DFT results

the study of adsorption in HSE06 (starting from r2SCAN's structures) run on SrLaInO4 [Pca21], (100) surface finished: HSE06 adsorption energy of F = 0.443 eV
the study of adsorption in HSE06 (starting from r2SCAN's structures) run on SrCa₅O₆ [C2/m], (1 3 1) face finished: HSE06 adsorption energy of F = 1.108 eV
the study of adsorption in HSE06 (starting from r2SCAN's structures) run on Ba₂MgO₃ [C2/c], (0 1 0) face finished: HSE06 adsorption energy of F = 0.22 eV
the study of adsorption in HSE06 (starting from r2SCAN's structures) run on pyrochlore-type lanthanum zirconium oxide, (2 1 0) face finished: HSE06 adsorption energy of F = -0.56 eV
the study of adsorption in HSE06 (starting from r2SCAN's structures) run on Ba2InGaO5 [Imma], (001) surface finished: HSE06 adsorption energy of F = 0.057 eV
the study of adsorption in HSE06 (starting from r2SCAN's structures) run on Sr₄CaO₅ [R3̄m], (101̄10) face finished: HSE06 adsorption energy of F = 0.851 eV
the study of adsorption in HSE06 (starting from r2SCAN's structures) run on Sr₅CaO₆ [C2/m], (1 3 1) face finished: HSE06 adsorption energy of F = 0.75 eV
the study of adsorption in HSE06 (starting from r2SCAN's structures) run on cubic BZO, (1 0 0) face finished: HSE06 adsorption energy of F = -0.11 eV
the study of adsorption in HSE06 (starting from r2SCAN's structures) run on Ruddlesden-Popper SrLa2Al2O7 [I4/mmm], (100) surface finished: HSE06 adsorption energy of F = 0.564 eV
the study of adsorption in HSE06 (starting from r2SCAN's structures) run on C3A [I4/mmm], (0 0 1) face finished: HSE06 adsorption energy of F = 1.61 eV
the study of adsorption in HSE06 (starting from r2SCAN's structures) run on Ba4Zr3O10 [I4/mmm], (001) surface finished: HSE06 adsorption energy of F = 0.90 eV
the study of adsorption in HSE06 (starting from r2SCAN's structures) run on Ca₆HfO₈ [Fm3̄m], (1 0 0) face finished: HSE06 adsorption energy of F = -1.08 eV